formula; case; functional; remark; sum of Si atomic spin populations [electrons]; sum of Zn atomic spin populations [electrons]
Si; Zn at a substitutional site (Zn_Si), charge state 0, S = 1, approximately C_3v symmetry; DD-PBE0 on HSE06 geometries; "the ground state is unsure; sensitive to the k-mesh"; 1.79; 0.21